Simulation summary

Compound  Space group  Theory  Result
K2NaCaI5  Cmc21, orthorhombic  r²SCAN+rVV10  EFG V_zz (Na) -0.90 ×10²¹ V/m²; Na quadrupolar asymmetry parameter η_Q 0.77; Na quadrupolar coupling magnitude 2.27 MHz; Na NQR frequency ν_NQR (highest line) 1.24 MHz; EFG V_zz (Ca) -0.89 ×10²¹ V/m²; Ca quadrupolar asymmetry parameter η_Q 0.79
SnBiP2  R-3m, rhombohedral  r²SCAN  interband ε_2 at 0.5 eV 1.2; interband ε_2 at 0.75 eV 35; interband ε_2 at 1 eV 84; interband ε_2 at 1.25 eV 44; interband ε_2 at 1.5 eV 68; interband ε_2 at 2 eV 48
VRuP  Pnma, orthorhombic  r²SCAN  average volume per atom 13.2 Å^3/atom
Rb5O2Cl  I4/mcm, tetragonal  r²SCAN+rVV10 shifted to the HSE06 gap  theoretical onset–gap separation (E_onset − E_gap) 0.13 eV; photon energy at which the direct absorption coefficient reaches 10 μm⁻¹ 3.42 eV; direct absorption coefficient at 589 nm 0.00 per μm; maximum theoretical PV efficiency for a 0.5-micrometer-thick absorber (direct absorption only) 12.0 %
C17H13NO3  P-1, triclinic  r²SCAN+rVV10  effective electron mass at 11° to the [011] direction 1.9 m_e; effective electron mass at 6° to the [01−1] direction 6.1 m_e; electron effective mass at 9° from the normal to the bc plane 13 m_e
ZrAs2O7  P21/c  r²SCAN  C46 10.3 GPa
Rb2AgAuCl6  I4/mmm, tetragonal  r²SCAN+rVV10 shifted to the HSE06 gap  ordinary refractive index at 589 nm 1.11; RI at 589 nm (along c) 2.26
Rb2Np2PuTe6  C2/m  r²SCAN+rVV10  average volume per atom 41.0 Å^3/atom
Ni4Rh3  C2/m, monoclinic  r²SCAN  bulk elastic modulus 228 GPa
YNi4Ge  Cmmm, orthorhombic  r²SCAN  formation energy per atom -0.48 eV per atom
BaNi2Cu  R3m, rhombohedral  r²SCAN  unscreened Drude plasma energy 4.26 eV; lowest bare plasma energy over all polarisations 2.40 eV; energy of the lowest-lying plasmon 6.92 eV; LSPR quality factor −ε′/ε″ (λ = 633 nm) 0.05; total solar absorptance of an opaque surface 45 %; visible light transmittance of a 10 nm film 31 %
VCr5Ge2  P-4m2, tetragonal  r²SCAN  mean Bader effective charge Q_B of V 0.75 e; mean Bader effective charge Q_B of Cr 0.25 e; mean Bader effective charge Q_B of Ge -1.00 e
La3YAl8  R3m, rhombohedral  r²SCAN  mean Bader effective charge Q_B of La 1.07 e; mean Bader effective charge Q_B of Y 1.43 e; mean Bader effective charge Q_B of Al -0.58 e
C6H8B2O4  P-1, triclinic  HSE06  theoretical direct band gap 4.19 eV; theoretical band gap with SOC 4.00 eV
Sn4SbAs5  I4/mmm, tetragonal  r²SCAN  hyperbolic bandwidth 0.00 eV; average interband ε₂ between 800 and 2500 nm 24
Rb3GeF7  R-3m, rhombohedral  r²SCAN shifted to the HSE06 gap  photon energy at which the direct absorption coefficient reaches 1 μm⁻¹ 6.73 eV; theoretical onset–gap separation (E_onset − E_gap) 0.17 eV; photon energy at which the direct absorption coefficient reaches 10 μm⁻¹ 9.60 eV; direct absorption coefficient at 589 nm 0.00 per μm; maximum theoretical PV efficiency for a 0.5-micrometer-thick absorber (direct absorption only) 0.0 %
Ba2Ir2Ga5  P4/mmm, tetragonal  r²SCAN  interband ε_2 at 3 eV 13; interband ε_2 at 5 eV 7.3
CsRb2Au3  P4/mmm, tetragonal  r²SCAN + SOC  valence-band spin splitting 0.00 meV; valence-band spin-splitting strength α_v 0.00 eV Å; conduction-band spin splitting Δ_c 0.00 meV; conduction band spin splitting parameter α_c 0.00 eV Å
Y2Sc3In4  Pnma, orthorhombic  r²SCAN  magnetization M 0.00 μB per atom
KCa3SbO6  R-3c, rhombohedral  r²SCAN  average volume per atom 13.7 Å^3/atom
PrOs2Si2  I4/mmm  r²SCAN  unscreened Drude plasma energy 4.72 eV; lowest bare plasma energy over all polarisations 3.99 eV; energy of the lowest-lying plasmon 17.64 eV; total solar absorptance of an opaque surface 49 %; visible light transmittance of a 10 nm film 40 %; hyperbolic bandwidth 0.00 eV
ScPdIn  P-62m, hexagonal  r²SCAN  density of electronic states at ε_F 0.71 per eV per atom
Au2Sb3  R-3m  r²SCAN  resistivity–mean free path product along the worst axis 8.55 ×10⁻¹⁶ Ω m²
Cs3IBr  P21/m, monoclinic  r²SCAN+rVV10  EFG V_zz (I) -1.10 ×10²¹ V/m²; I quadrupolar asymmetry parameter η_Q 0.59; I quadrupolar coupling magnitude 18.3 MHz; I NQR frequency ν_NQR (highest line) 5.17 MHz; EFG V_zz (Br) 0.52 ×10²¹ V/m²; Br quadrupolar asymmetry parameter η_Q 0.93
TiRh2Au  P4/mmm, tetragonal  r²SCAN  magnetization 0.091 T; P(E_F) -20 %
HfTaTc2  Fm-3m, cubic  r²SCAN  density of electronic states at ε_F 0.78 per eV per atom
Sr2CaCu2O4Cl2  I4/mmm, tetragonal  r²SCAN  electron effective mass 0.99 m_e
Ti2PSe  R3m, rhombohedral  r²SCAN  average volume per atom 16.6 Å^3/atom
Ti3MnRh2Al3  P-62m, hexagonal  r²SCAN  EFG V_zz (Ti) -1.95 ×10²¹ V/m²; Ti quadrupolar asymmetry parameter η_Q 0.98; Ti quadrupolar coupling magnitude 11.7 MHz; Ti NQR frequency ν_NQR (highest line) 2.24 MHz; EFG V_zz (Mn) 2.54 ×10²¹ V/m²; Mn quadrupolar asymmetry parameter η_Q 0.00
As2S5  C2/c  r²SCAN+rVV10  EFG V_zz (As) -16.7 ×10²¹ V/m²; As quadrupolar asymmetry parameter η_Q 0.17; As quadrupolar coupling magnitude 126 MHz; As NQR frequency ν_NQR (highest line) 63.1 MHz
Ba3Al2P4  C2/c, monoclinic  r²SCAN+rVV10  m*_DOS (electrons) 1.6 m_e; 300 K effective density of conduction-band states N_C 5.2e+19 cm^-3; ΔE to next CB 0.03 eV; m_h 0.59 m_e; hole DOS effective mass 0.94 m_e; effective density of states in the valence band at room temperature 2.3e+19 cm^-3
KMnPO4  P-1, triclinic  r²SCAN+U  C24 6.5 GPa; C25 -0.6 GPa; C26 -1.8 GPa; C34 3.7 GPa; C35 -1.7 GPa; C36 0.1 GPa